Calculated properties

Formula  System  Theory  Remark  Result
(2×1)-reconstructed Si(100) surface with one H per dimer atom, of which 1.7 per nm² are then replaced with Cl  recoil ejection of Cl from the surface, outermost Cl atom with 1 Cl-Si bond to the surface, recoil along the outward surface normal, 1.18 nm² cell, 0 K  DFT-r2SCAN  on a coarse k-mesh that may miss the band edges  calculated electronic band gap of the surface slab before the recoil impulse 1.67 eV
CH<sub>3</sub>C(CH<sub>2</sub>)CH<sub>2</sub> on the Al-terminated (100) surface of RuAl  -  optB88-vdW//rev-vdW-DF2  the same calculation in rev-vdW-DF2 missed its lab check  E<sub>f</sub> (vs. CH<sub>4</sub>(g), H<sub>2</sub>(g)) 2.33 eV